Calculated properties

AlN(10-10) surface with each top-layer Al capped by one NH2 and each top-layer N by one H, band of the N-H stretch of weakly hydrogen-bonded NH bonded to Al and Hf (one mode per cell) at the reacting site after the step N-H* + Hf(NEtMe)4 → N-Hf(NEtMe)3* + HNEtMe, 0.9 nm² surface cell by r2SCAN+rVV10 (remark: noisy force constants; the product may have lower forms) => harmonic normal-mode frequency 3401 1/cm, harmonic vibrational frequency upon H-to-D isotopic substitution 2480 1/cm